When a surface Hf atom (bonded to 6 O, and to N of the adsorbate; 1.8 Å below the adsorbate-free surface's top heavy atom; one of 2 alike) beside the adsorbed product of the step O-Hf(C5H5)(NMe2)2* + O3 → O-Hf(C5H5)(NMe2)(NMeCH2-OOOH)* (earlier: HfCp(NMe2)3 binds at O-H and loses NMe2 as HNMe2) on hydroxylated monoclinic HfO2(-111) surface (2.3 terminal OH/nm², 2.3 bridging OH/nm²) (surface coverage 0.76 nm⁻²) is calculated with PBEsol ΔSCF on r2SCAN+rVV10 geometries (remark: its lab check passed, but had no case like this; its calibration, in a metal, may not carry over; the product may have lower forms; less sure for a transition metal in a compound), the BE(Hf 4f7/2) relative to E_vac of the surface prior to adsorption (single-line experimental calibration) is 20.98 eV.
We ran ωB97M-V/C-PCM//B3LYP-D4 on Si–Si bond cleavage in the silicon cluster model SiH3-SiH3 by OH⁻ in aqueous solution (3 additional explicit water molecules, 1 M etchant, associative mechanism) (remark: this method missed its lab check) and found that its ΔG‡(25 °C, largest rise from reactants or any earlier minimum) is 43.5 kJ mol⁻¹ and its log₁₀(k_TST/s⁻¹) per bond (25 °C, [etchant] = 1 M) is 5.2.
We ran transition-state theory with Eckart tunneling on PBE0-D3(BJ)//ωB97X-D3(BJ) on the formation of RhH(NH2)Cl(CO) from RhCl(CO) and NH3 by gas-phase oxidative addition (remark: the same calculation in ωB97M-V missed its lab check on rates; needs a change of spin, so may be far slower; may be far slower at low pressure) and found that its base-10 logarithm of the bimolecular rate constant in cm³ molecule⁻¹ s⁻¹ for the singlet path at 100 °C in the high-pressure limit is -17.0, its base-10 logarithm of the bimolecular rate constant in cm³ molecule⁻¹ s⁻¹ for the singlet path at 200 °C in the high-pressure limit is -16.1, its base-10 logarithm of the bimolecular rate constant in cm³ molecule⁻¹ s⁻¹ for the singlet path at 300 °C in the high-pressure limit is -15.5 and its base-10 logarithm of the bimolecular rate constant in cm³ molecule⁻¹ s⁻¹ for the singlet path at 400 °C in the high-pressure limit is -15.0.
We ran r2SCAN meta-GGA on polar orthorhombic HfO2 with both Sn substitution (3.12% of cation sites) and uncompensated O-site vacancies (3.12% of O sites) (relaxed lattice parameters and positions (zero stress), one Hf31SnO62 SQS, no configurational averaging) (remark: not checked against measurements) and found that its a-axis lattice parameter is 5.254 Å, its lattice parameter b is 5.023 Å and its cell length c is 5.066 Å.
We ran DD-PBE0 on HSE06 geometries on a vacancy on the Sn sublattice in cassiterite (SnO2) (charge -1, spin 1/2, about C1 symmetry, nucleus: Sn with 6 O at 2.01 to 2.39 Å, 2.39 Å from the atom with the most spin) (remark: the state is in doubt; the isotropic part lacks core polarization) and found that its Fermi contact term of the ¹¹⁹Sn hyperfine interaction is 112 MHz and its anisotropic part (A∥ − a)/2 of the ¹¹⁹Sn hyperfine interaction is 1.44 MHz.
We ran collision-limit rate theory on PBE0-D3(BJ)//ωB97X-D3(BJ) on the gas-phase ligand exchange CuI + AlCl3 → CuCl + AlCl2I (remark: not checked against measurements; no saddle was found, and the real rate may be far lower; the pair may be trapped as a complex) and found that its log10 of an upper bound on the high-pressure-limit rate coefficient in cm³ molecule⁻¹ s⁻¹ at 100 °C is -16.6, its log10 of an upper bound on the high-pressure-limit rate coefficient in cm³ molecule⁻¹ s⁻¹ at 200 °C is -15.0, its log10 of an upper bound on the high-pressure-limit rate coefficient in cm³ molecule⁻¹ s⁻¹ at 300 °C is -13.9 and its log10 of an upper bound on the high-pressure-limit rate coefficient in cm³ molecule⁻¹ s⁻¹ at 400 °C is -13.2.
We ran r2SCAN meta-GGA on a vacancy on the Al sublattice neighboring H in an interstitial position in theta-Al2O3 (ground-state structure at each charge state q) (remark: not checked against measurements) and found that its trap level E_t − E_v (−/0) is 0.35 eV, its pressure coefficient of the (0/-1) charge transition level with respect to the valence band edge is -9 meV/GPa and its pressure coefficient of E_C − ε(0/-1) is 54 meV/GPa.
When MoCl5/a-Si3N4 (4.3 NH2 nm⁻², 4.3 NH nm⁻²) (not dissociated, surface concentration 0.86E14 cm-2) is calculated with rev-vdW-DF2//r2SCAN+rVV10 (remark: not checked against measurements; one small patch, and a learned potential made the glass; the surface is metastable, as it has a lower form), the E_ad (negative values indicate attraction to the surface) is -1.46 eV.
We ran r2SCAN ΔSCF on r2SCAN+rVV10 geometries on a surface Ru atom (bonded to 9 Ru, and to F of the adsorbate; level with the adsorbate-free surface's top heavy atom; one of 4 alike) beside intact adsorbed WF6 on pristine Ru(0001) (surface coverage 0.99 nm⁻²) (remark: its lab check passed, but had no case like this) and found that its Ru 3d5/2 core-level binding energy relative to E_F (calibrated against one experimental peak) is 279.78 eV, its ΔBE(Ru 3d5/2) vs. the substrate peak is -0.21 eV, its initial-state component of the Ru 3d5/2 binding energy shift with respect to the substrate line is -0.14 eV and its ΔBE_final(Ru 3d5/2) vs. substrate peak is -0.07 eV.
When the reaction Si-H* + HfCp(OMe)3 → Si-OMe* + HfH(C5H5)(OMe)2 (HfCp(OMe)3 = (cyclopentadienyl)trimethoxohafnium) on dimerized Si(100)-(2×1) surface saturated with one H atom per dimer atom (A = 1.18 nm², P = 10 Pa) is calculated with transition-state theory on ωB97M-V//r2SCAN+rVV10 (remark: r2SCAN+rVV10 missed its lab check on sticking probabilities; the saddle covers only part of the step), the log10(net TOF / s⁻¹) at 150 °C, without competing reactions is -5.5, the log10(net TOF / s⁻¹) at 250 °C, without competing reactions is -5.3, the log10(net TOF / s⁻¹) at 350 °C, without competing reactions is -5.1 and the log10(net TOF / s⁻¹) at 450 °C, without competing reactions is -4.9.
We ran rev-vdW-DF2 on r2SCAN+rVV10 geometries on isolated Ag atom on substrate-free 1H-MoSe2 single layer with a through-thickness Se divacancy, one Se atom missing from each face at the same lateral site (remark: the same calculation in r2SCAN+rVV10 missed its lab check) and found that its depth of the deepest binding site below the free-atom energy (positive if bound) is 2.09 eV, its transition-state energy relative to the isolated atom, for passage through the sheet is 0.66 eV, its energy of the lowest-energy site referenced to the adatom on the pristine sheet is -1.39 eV and its transition-state energy of through-layer migration, adatom on the pristine layer as reference is 1.36 eV.
We ran B2GP-PLYP-D3(BJ)//ωB97X-D3(BJ) on the gas-phase dissociative electron attachment e⁻ + HiPr-fmd → CH3CHNCHNHCH(CH3)2⁻ + CH3 (parent molecule: N,N'-diisopropylformamidine) (remark: not checked against measurements) and found that its thermodynamic threshold energy at 0 K is 3.24 eV.
When the gas-phase dissociative ionization e⁻ + GeMe(vinyl) → GeMe⁺ + C2H3 + 2 e⁻ is calculated with ωB97M-V//ωB97X-D3(BJ) (remark: not checked against measurements), the thermodynamic threshold energy at 0 K is 10.08 eV.
When an O atom (bonded to 4 In; 2.97 Å from the defect) at an O vacancy holding one H (charge +1; as H on metal; the missing O was bonded to 2 In and 1 Zn; nearest metals Zn at 1.9 Å, In at 1.9 Å, In at 2.1 Å, Zn at 3.4 Å and Zn at 3.5 Å) in amorphous oxide of In and Zn in the atomic ratio 1:1 is calculated with LAK on r2SCAN geometries (remark: such values missed their lab check; a learned potential made the glass), the electric quadrupole coupling constant C_Q of the O-17 nucleus is 0.64 MHz.
We ran r2SCAN meta-GGA on an In atom (bonded to 6 O; 3.73 Å from the defect) at interstitial H (charge -1; as a hydroxyl; nearest metals In at 2.4 Å, In at 2.6 Å, In at 2.7 Å, In at 2.8 Å and Ga at 3.1 Å) in amorphous In-Ga oxide (In:Ga = 2:1) (remark: not checked against measurements; a learned potential made the glass; metals trap two of the electrons, and in HSE06 such forms are almost never as stable as charge +1; without the cell's charged background, about 0.2 eV higher per unit of positive charge; with the core hole its sign may differ) and found that its initial-state In 1s core-level binding energy shift relative to the In average in the defect-free film is 0.17 eV and its In 1s binding energy shift in the initial-state approximation, relative to the same atom without the defect is 0.11 eV.
We ran RPBE on r2SCAN geometries on Cu impurity in C1 Ta2 (P-3m1, trigonal) (chemical potentials bounded by the elemental phases or spontaneous vacancy formation, competing compounds not considered) (remark: not checked against measurements) and found that its activation energy for interstitial diffusion at equilibrium under Ta-rich conditions, referenced to the most stable site is 4.04 eV and its activation energy for interstitial diffusion at equilibrium under C-rich conditions, referenced to the most stable site is 5.03 eV.
When an isolated system of one neutral phosphorus atom and one neutral chlorine atom (lowest potential curve found, separated-atom asymptote set to zero) is calculated with scalar-relativistic Hartree-Fock (remark: not checked against measurements), the energy relative to the separated atoms at R = 0.45 Å is 876.7 eV, the energy relative to the separated atoms at R = 0.5 Å is 650.5 eV, the energy relative to the separated atoms at R = 0.6 Å is 384.8 eV, the energy relative to the separated atoms at R = 0.7 Å is 246.4 eV, the energy relative to the separated atoms at R = 0.8 Å is 166.8 eV and the energy relative to the separated atoms at R = 0.9 Å is 114.0 eV.
We ran LAK on r2SCAN geometries on an O atom (bonded to 1 Ga and 3 Zn; 3.76 Å from the defect) at interstitial H (charge +1; as a hydroxyl; nearest metals Zn at 2.3 Å, Zn at 2.4 Å, Zn at 2.8 Å, In at 2.9 Å and Zn at 2.9 Å) in a-In–Ga–Zn–O with cation ratio In:Ga:Zn = 4:2:3 (remark: such values missed their lab check; a learned potential made the glass) and found that its electric quadrupole coupling constant C_Q of the O-17 nucleus is 3.76 MHz.
When Co in an interstitial position in alpha-Ge is calculated with r2SCAN meta-GGA, the d_NN(Co–Ge) at q = +1 is 2.43 Å and the d_NN(Co–Ge) at q = 0 is 2.41 Å.
We ran HSE06 hybrid DFT on Ta in an interstitial position in wurtzite GaN (ground-state structure at each charge state q) (remark: the same atoms are lower as another defect; not checked against measurements) and found that its shift of the defect formation energy on -1.5% hydrostatic volume change, q = +3, Fermi level pinned at the valence band maximum is 421 meV, its shift of the defect formation energy on +1.5% hydrostatic volume change, q = +3, Fermi level pinned at the valence band maximum is -410 meV, its formation energy at -2% (001) biaxial strain relative to the unstrained crystal, charge state +3, Fermi level at the valence band maximum is 1119 meV, its formation energy at +2% (001) biaxial strain relative to the unstrained crystal, charge state +3, Fermi level at the valence band maximum is -671 meV, its ΔE_form (-1% strain, uniaxial stress ∥ [100], q = +3, E_F at VBM, most stable orientation) is 294 meV and its ΔE_form (+1% strain, uniaxial stress ∥ [100], q = +3, E_F at VBM, most stable orientation) is -98 meV.
When the aqueous cleavage of the Si-O bond of Si(CH3)(OH)2-OSiH3 (a cluster model of a low-k organosilicate) by HF with acetic acid (3 further explicit waters, etchant at 1 mol/L, its parts already together, associative path) is calculated with ωB97M-V/SMD//B3LYP-D4 (remark: this method missed its lab check), the G(reactant complex) − G(separated reactants) at 25 °C is 19.2 kJ mol⁻¹, the ΔG‡(TS1) vs. separated reactants (Si–F formation, 25 °C) is 59.0 kJ mol⁻¹, the Gibbs free energy of the first intermediate (adduct) relative to the separated reactants at 25 °C is 49.7 kJ mol⁻¹, the G(INT2, adduct) − G(separated reactants) at 25 °C is 24.8 kJ mol⁻¹, the Gibbs free energy of the third transition state (Si–O cleavage with 2 H transfers) relative to the separated reactants at 25 °C is 55.1 kJ mol⁻¹ and the free energy of the product complex with respect to the isolated reactants at 25 °C is 7.7 kJ mol⁻¹.
We ran r2SCAN-D4//PBE0-D3(BJ) on the gas-phase reaction In(OtBu)3 + H2O → In(OH)(OtBu)2 + tBuOH (remark: not checked against measurements) and found that its ΔrH(298 K) is 8.3 kJ mol⁻¹.
When the gas-phase reaction ZnMe2 → ZnMe + Me is calculated with a collision-limit estimate on CCSD(T)//PBE0-D3(BJ) (remark: not checked against measurements), the log10 of the upper-bound first-order rate constant (s⁻¹) in the high-pressure limit at 200 °C is -17.6, the log10 of the upper-bound first-order rate constant (s⁻¹) in the high-pressure limit at 300 °C is -11.4 and the log10 of the upper-bound first-order rate constant (s⁻¹) in the high-pressure limit at 400 °C is -7.1.
We ran DFT (PBEsol) on Ag1 P1 Pt5 (P4/mmm, tetragonal) (relaxed using the r2SCAN functional) (remark: the lattice has imaginary phonons at 295 K in one or more functionals) and found that its G/A (ballistic) across (001) is 0.810 ×10¹⁵ S/m², its G/A (ballistic) across (100) is 0.855 ×10¹⁵ S/m², its G/A (ballistic) across (110) is 0.848 ×10¹⁵ S/m², its G/A (ballistic) across (101) is 0.858 ×10¹⁵ S/m² and its G/A (ballistic) across (111) is 0.840 ×10¹⁵ S/m².